Computed values

According to r2SCAN meta-GGA, RuGa2 (Fddd) (temperature: 110) has a lattice thermal conductivity in its best direction at 110 K by the Boltzmann equation in r2SCAN of 30.38 W/(m K), a mean lattice thermal conductivity with one isotope of each element at 110 K by the Boltzmann equation in r2SCAN of 24.22 W/(m K), a share of the heat-carrying phonons' scattering that is by four-phonon collisions at 110 K by the Boltzmann equation in r2SCAN of 2.1 %, a free path beyond which half of the heat is carried at 110 K by the Boltzmann equation in r2SCAN of 136.8 nm, a lattice thermal conductivity along a at 110 K by the Boltzmann equation in r2SCAN of 18.89 W/(m K) and a lattice thermal conductivity along b at 110 K by the Boltzmann equation in r2SCAN of 18.77 W/(m K).